First-principles data

| compound | system | functional | remark | change in adsorbate binding energy from the clean surface (positive = weakened, negative = strengthened) [eV] |
|---|---|---|---|---|
| CH3CH2OH adsorbed on Ru(0001) precovered with 2.5 acac per nm² | 1.59 nm² cell, acac: acetylacetonate | optB88-vdW//rev-vdW-DF2 | the same calculation in rev-vdW-DF2 missed its lab check on clean surfaces; the clean surface's cell may differ in width | -0.16 |